First-principles data

* orthorhombic ruthenium diboride, yttrium incorporated on the ruthenium sublattice, site fraction 1/8: DFT (LDA) density of states within about 0.4 eV of the Fermi level 0.307 states/eV per atom